| Crystal | Space group | System | Method | Remark | Result |
|---|---|---|---|---|---|
| bare Si(100), with buckled dimers (p(2×2)) | - | Cl atom (in Cl3Si; bonded to Si; one of 3 alike) of reacted SiCl4 (split into Cl3Si (on Si) and Cl (on Si)), coverage 0.85 per nm² | HSE06 ΔSCF on r2SCAN+rVV10 geometries | not checked against measurements; other products may be lower | Cl 2p3/2 binding energy minus that of Cl bonded to Si in gaseous SiCl$_{4}$ -1.92 eV |
| gas-phase dissociative electron attachment e⁻ + GeMe(NMe2) → Ge(NMe2)⁻ + CH3 | - | - | CCSD(T)//ωB97X-D3(BJ) | not checked against measurements; a ground state's spin is unsure | thermochemical onset at 0 K 2.40 eV |
| InGaZnO$_{4}$ (amorphous) | - | O atom (bonded to 1 In, 2 Ga and 1 Zn; 3.96 Å from the defect) at interstitial H (charge -1; as H on metal; nearest metals Zn at 1.7 Å, Ga at 1.9 Å, In at 3.0 Å, In at 3.3 Å and Zn at 3.4 Å) | DFT (r2SCAN) | not checked against measurements; a learned potential made the glass; usually not the lowest form at this charge; without the cell's charged background, about 0.2 eV higher per unit of positive charge; with the core hole its sign may differ | O 1s XPS binding energy shift (initial-state approximation) referenced to the mean of all O sites in the defect-free film 0.04 eV; O 1s binding energy shift in the initial-state approximation, relative to the same atom without the defect -0.50 eV |
| In-Ga-Zn oxide (amorphous, 2:1:1 metal atomic ratio) | - | O atom (bonded to 2 In and 1 Ga; to 2 In, 1 Ga and 1 Zn without the defect; 3.19 Å from the defect) at an O vacancy holding one H (charge +1; as H on metal; the missing O was bonded to 1 In, 1 Ga and 1 Zn; nearest metals Zn at 1.7 Å, In at 2.1 Å, Ga at 2.5 Å, Ga at 3.0 Å and Zn at 3.6 Å) | LAK on r2SCAN geometries | such values missed their lab check; a learned potential made the glass; includes a lasting rearrangement of the glass | C_Q(¹⁷O) 5.60 MHz |
| AlBrCl3(ads) → AlCl3(ads) + Br(ads) on Al3Sc(111) with mixed Al/Sc termination | - | - | r2SCAN+rVV10//rev-vdW-DF2 | the same calculation in rev-vdW-DF2 missed its lab check | activation barrier relative to the adsorbed reactant 0.21 eV |
| pristine Mo(110) | - | reaction [C4H9S]* + SiH2(NEt2)2 → NEt2* + [C4H9S]SiH2(NEt2) (SiH2(NEt2)2 = bis(diethylamino)silane) at a full inhibitor layer of butanethiol (bound by BuSH → C4H9S* + ½ H2; 5.9 per nm²), less one molecule per cell,, A = 1.54 nm², P = 10 Pa | transition-state theory on rev-vdW-DF2//r2SCAN+rVV10 | not checked against measurements; from a constrained structure, not a true saddle; the final products' energy is unknown; with estimated vibrations | log₁₀ of the net reaction rate per surface site (s⁻¹) at 150 °C, side reactions ignored -57.6; log₁₀ of the net reaction rate per surface site (s⁻¹) at 250 °C, side reactions ignored -47.3; log₁₀ of the net reaction rate per surface site (s⁻¹) at 350 °C, side reactions ignored -40.2 |
| SiHF$_{3}$ on a C54 TiSi$_{2}$(131) surface terminated by both Si and Ti atoms (indexed with a < b < c) | - | - | rev-vdW-DF2 | some starts fell apart, so it may be short-lived | ΔZPE of adsorption -0.02 eV; total net Bader charge summed over the adsorbate atoms -0.86 e; ΔΦ$_{ads}$ at an area of 1.11 nm² per adsorbate 0.59 eV; wavenumber of the stiffest harmonic adsorbate mode 2211 cm^-1 |
| cubic cobalt disilicide | Fm$\bar{3}$m | suspended (110)-oriented film, 0.75 nm in thickness,, 4 atomic planes, ordered array of 5 Cl adatoms per nm² on the upper surface | DFT (r2SCAN) | - | adsorbate height h_Cl measured from the film's topmost atom 1.75 Å; shortest Cl–Si adsorbate–substrate distance 2.19 Å; shortest Cl–Co adsorbate–substrate distance 2.37 Å |
| amorphous HfO2 with 6.7 OH per nm² | - | reaction [C6H6N]* + MoO2Cl2 → Cl* + [C6H6N]MoO2Cl at a full inhibitor layer of aniline (bound by aniline + OH* → C6H6N* + H2O; 4.2 per nm²), 1.19 nm² cell | HSE06-D3(BJ)//r2SCAN+rVV10 | not checked against measurements; one patch of a glass that a learned potential made | reaction energy from the separated reactants to the separated products -0.12 eV |
| sinoite (disilicon dinitride oxide) | - | Sn incorporated on the Si sublattice, Δμ$_{i}$ = 0 for all elements, relative to the elemental phases | rev-vdW-DF2 with HSE06 band edges | not converged with the cell's size; not checked against measurements | energy of defect formation with the Fermi level at the gap centre 4.46 eV; ground-state defect charge for E$_{F}$ − E$_{V}$ = E$_{g}$/2 0.00 e |
| α-quartz SiO2 | P3221 | C on O's site next to interstitial H, charge 0, spin 1/2, about C1 symmetry, nucleus: O with 2 Si at 1.61 to 1.62 Å, 2.79 Å from the atom with the most spin | hybrid DFT (HSE06) | - | p-orbital spin population in the atom's PAW sphere 0.015 electrons |
| single Li atom on free-standing monolayer 1H-WS$_{2}$ with a single W vacancy | - | adatom at its adsorption site, supercell with 80 sheet atoms | HSE06+rVV10 on r2SCAN+rVV10 geometries | - | highest occupied molecular orbital (HOMO) energy with respect to the vacuum on the atom's side of the sheet -5.48 eV; energy of the lowest unoccupied state referenced to the atom-side vacuum level -4.80 eV |
| pristine RuAl(110) | - | C atom (in C6H15O3Si; bonded to 2 H, O and C; one of 3 alike) of reacted Si(OEt)4 (split into C6H15O3Si (on Al and Ru) and C2H5O (on Al and Ru)), surface coverage 1.00 nm⁻² | PBEsol ΔSCF on r2SCAN+rVV10 geometries | its lab check passed, but had no case like this; other products may be lower | C 1s BE (vs. E$_{F}$, one-point calibration to experiment) 286.59 eV |
| gas-phase reaction Zr(OiPr)4 → Zr(OH)(OiPr)3 + propene | - | - | transition-state theory on r2SCAN-D4//PBE0-D3(BJ) | not checked against measurements | log10 of the high-pressure-limit rate constant in s⁻¹ at 200 °C -13.9; log10 of the high-pressure-limit rate constant in s⁻¹ at 300 °C -9.0; log10 of the high-pressure-limit rate constant in s⁻¹ at 400 °C -5.6 |
| 4H-silicon carbide | P6$_{3}$mc | Ta in an interstitial position, M$_{tot}$ = 1 μ_B at q = +4, M$_{tot}$ = 0 μ_B at q = +3 | DD-r2SCAN | the same atoms are lower as another defect; an unsure charge correction; such barriers missed their lab check, and real ones can be far lower | classical barrier for hole capture at charge state +3 (configuration-coordinate diagram) 0.00 eV; Marcus-theory energy barrier to hole capture, initial charge +3 0.00 eV |
| rhombohedral LiMo$_{6}$S$_{8}$ | R$\bar{3}$ | at the r2SCAN equilibrium geometry | r2SCAN + spin-orbit coupling + Boltzmann transport with a constant mean free path | not checked against measurements | transverse Lorentz-force magnetoresistance Δρ/ρ (mean over three axes, B × MFP = 100 T nm) 1.9 %; transverse Lorentz-force magnetoresistance Δρ/ρ (mean over three axes, B × MFP = 1000 T nm) 48 %; longitudinal orbital MR (three-axis average, field × mean free path = 100 T nm) 1.1 %; longitudinal orbital MR (three-axis average, field × mean free path = 1000 T nm) 27 % |
| bare NiAl(110) | - | N atom (bonded to 2 C and Al) of intact adsorbed Al(NMe2)3, coverage 1.08 per nm² | r2SCAN on r2SCAN+rVV10 geometries | the hole is probably overscreened in this small cell | net Bader charge of the core-ionized nitrogen atom, core-hole charge included -1.28 e; Bader electrons gained by the adsorbate upon core-hole creation (overestimates the charge transfer) 0.45 |
| antipolar o-Hf$_{0.5}$Zr$_{0.5}$O$_{2}$ (Pbca) with Ge substituted at 3.12% of the cation sites | - | zero stress, one Zr$_{16}$Hf$_{15}$GeO$_{64}$ special quasirandom structure (SQS) | DFT-LDA | not checked against measurements | shortest axis of the pseudocubic unit cell 4.963 Å; length of the middle pseudocubic axis 5.009 Å; largest pseudocubic lattice parameter 5.181 Å |
| hexagonal Co$_{2}$Al$_{5}$ | P6$_{3}$/mmc | - | rev-vdW-DF2 | - | maximum phonon frequency without LO-TO splitting 451 cm^-1; ZPE 0.047 eV/atom; molar vibrational entropy at 298 K (per mole of formula units) 163.9 J/(mol K) |
| Ti2CdC | P63/mmc | r2SCAN structure | DFT (r2SCAN) | - | (ρ₀λ)_a, constant mean free path 10.4 ×10⁻¹⁶ Ω m²; ρ₀λ product along c (constant mean free path approximation) 57.3 ×10⁻¹⁶ Ω m²; resistivity × mean free path (constant MFP, based on direction-averaged conductivity) 14.3 ×10⁻¹⁶ Ω m² |
| elementary step CH$_{2}$CO* + O* → CHCO* + OH* on Co(0001) | - | - | RPBE//rev-vdW-DF2 | not checked against measurements | surface reaction energy ΔE, each adsorbate in its own cell -0.22 eV |
| bare NiSi(010), in the setting Pnma, whose b is the shortest axis | - | O atom (bonded to C, and to Si of the surface; O-C 1.30 Å, O-surface Si 1.81 Å) of intact adsorbed W(CO)6, coverage 0.89 per nm² | r2SCAN ΔSCF on r2SCAN+rVV10 geometries | its lab check passed, but had no case like this; the thin slab distorts; the surface is metastable, as it has a lower form; a bond of the surface opens | O 1s BE (vs. E$_{F}$, one-point calibration to experiment) 531.82 eV |
| organosilicate glass (SiCOH) with 25% of its bridges as Si-CH$_{2}$-Si (Si$_{32}$C$_{16}$O$_{48}$H$_{32}$ model) | - | reaction Si-O + HCl → Si-Cl + H-O of one molecule with one Si-O bond, at one 1.63 Å bond picked for a low product, with the attacked Si bonded to 3 O and 1 C, and the leaving O to 2 Si at an angle of 148° to the bond, with the molecule beside it, before it reacts | r2SCAN+rVV10 | the glass is a bond-switching model | QTAIM charge of the attacked Si center 3.15 e; atoms-in-molecules (AIM) net charge of the leaving oxygen -1.65 e; net Bader charge on the reacting molecule's Cl -0.34 e; Bader charge on the transferred H atom 0.34 e |
| amorphous Al$_{2}$O$_{3}$ film surface with an areal OH density of 7.2/nm² | - | reaction O-H* + MoO2Br2 → O-MoO2Br* + HBr, A = 1.11 nm², P = 10 Pa | transition-state theory on rev-vdW-DF2//r2SCAN+rVV10 | this method missed its lab check on sticking probabilities; includes a surface proton's move; one patch of a glass that a learned potential made; other bonds change too; the slab has a lower form | log₁₀ of the net reaction rate per surface site (s⁻¹) at 150 °C, side reactions ignored 4.2; log₁₀ of the net reaction rate per surface site (s⁻¹) at 250 °C, side reactions ignored 4.1; log₁₀ of the net reaction rate per surface site (s⁻¹) at 350 °C, side reactions ignored 4.1; log₁₀ of the net reaction rate per surface site (s⁻¹) at 450 °C, side reactions ignored 3.9 |